DFT results

formula; space group; functional; remark; result
TlFrI₂; R-3m, rhombohedral; r2SCAN+rVV10; -; "me* in the ab plane 0.36 m_0; electron m* (∥ c) 0.85 m_0"
Al₁₆Ir₇Zr₆; Fm-3m, cubic; r²SCAN; -; "average Bader volume per Zr atom 15.9 Å3; average Bader volume per Ir atom 35.9 Å3; average Bader volume per Al atom 7.3 Å3"
CaLaIn4; F-43m; r²SCAN; -; "PDOS(EF) of calcium 3d orbitals per eV per atom of Ca 0.56; PDOS(EF) of lanthanum 5d orbitals per eV per atom of La 1.42; PDOS(EF) of lanthanum 4f orbitals per eV per atom of La 0.10; PDOS(EF) of indium 5s orbitals per eV per atom of In 0.060; PDOS(EF) of indium 5p orbitals per eV per atom of In 0.42"
GaAgLa₂S₅; Cmc2₁, orthorhombic; r²SCAN; -; formation enthalpy -1.64 eV per atom
vaterite-type thulium borate; C2/c, monoclinic; HSE06; 4f levels left out; calculated band-gap energy 7.55 eV
Sc₆Ge₂PTe₃; C2/m, monoclinic; r²SCAN; -; formation enthalpy -1.32 eV per atom
Tl3AgBe2F8; P-3m1; r²SCAN; -; formation enthalpy -2.53 eV per atom
GaY₄CSb; Cmcm, orthorhombic; r²SCAN; -; "ωp 1.31 eV; square root of the mean-square Fermi velocity 3.80 ×10⁵ m/s; resistivity–mean free path product (ρλ) 115 ×10⁻¹⁶ Ω m²; lowest Drude plasma frequency 1.09 eV; plasma frequency along the direction where it is highest 1.63 eV; ρλ product along the best axis 84.0 ×10⁻¹⁶ Ω m²"
SnRu₄Ti₃; Pmmm, orthorhombic; r²SCAN; -; density of electronic states at εF 0.13 per eV per atom
Ni₂NpGe₂; I4/mmm, tetragonal; r²SCAN; -; "per-atom electron population of the occupied Ge(4s) states 1.3; mean energy of the filled germanium 4s states measured from the Fermi level -9.27 eV; per-atom electron population of the occupied Ge(4p) states 2.9; mean energy of the filled germanium 4p states measured from the Fermi level -3.45 eV"
EuKBr₃; Cmcm, orthorhombic; r2SCAN+U; -; mean Eu spin magnetic moment including the spin polarization it induces 6.97 μ_B
Mn6NiGaN2; Fm-3m; r²SCAN; -; "ε2^inter(3 eV) 13; ε2^inter(5 eV) 9.0"
Tl₄As; P4/nbm, tetragonal; r2SCAN+rVV10; -; "mean Bader charge on thallium atoms 0.17 e; mean Bader charge on arsenic atoms -0.69 e"
AgZr₂Sc; P4mm, tetragonal; r²SCAN; -; "slope of ln(magnetic moment) vs. ln(volume) 1.25; B 86.7 GPa"
Ni₃Ca₂Si₂; C2/m, monoclinic; r²SCAN; -; "real permittivity ε′ at 633 nm -0.68; ε2 at 633 nm 15"
Ag₄La₃Si₄; Immm, orthorhombic; r²SCAN; -; "R(450 nm) 44 %; R(550 nm) 45 %; R(633 nm) 46 %; R(650 nm) 45 %"
V₅NaSe₈; Cm, monoclinic; r²SCAN; -; calculated band-gap energy 0.22 eV
AgBr5; P21/m; r2SCAN with spin–orbit coupling; -; "valence-band spin splitting 0.00 meV; VB spin-splitting coefficient α 0.00 eV Å; energy separation of the spin-split conduction bands 0.00 meV; conduction-band spin-splitting coefficient α 0.00 eV Å"
Sn₂Cu₅Ti; P4/mmm, tetragonal; r²SCAN; -; "per-atom electron population of the occupied Ti(3d) states 3.1; mean energy of the filled titanium 3d states measured from the Fermi level -1.83 eV; per-atom electron population of the occupied Cu(3d) states 9.8; mean energy of the filled copper 3d states measured from the Fermi level -3.55 eV; per-atom electron population of the occupied Sn(5s) states 1.4; mean energy of the filled tin 5s states measured from the Fermi level -8.70 eV"
Rb4RhSbBr12; P4/mmm; r2SCAN+rVV10; -; magnetic moment 0.01 μB per atom
Au₂PdTa; P2₁/m, monoclinic; r²SCAN; -; average volume per atom 16.8 Å^3/atom
WNiRhIr; I-4m2; r²SCAN; -; "PDOS(EF) of tungsten 5d orbitals per eV per atom of W 0.46; PDOS(EF) of nickel 3d orbitals per eV per atom of Ni 1.20; PDOS(EF) of rhodium 4d orbitals per eV per atom of Rh 0.68; PDOS(EF) of iridium 5d orbitals per eV per atom of Ir 0.63"
GaAcO₃; Pm-3m, cubic; r²SCAN; -; formation enthalpy -2.96 eV per atom
C₈H₁₂Cl₂N₄Zn; P-1, triclinic; r2SCAN with spin–orbit coupling; -; r2SCAN+SOC band gap 2.38 eV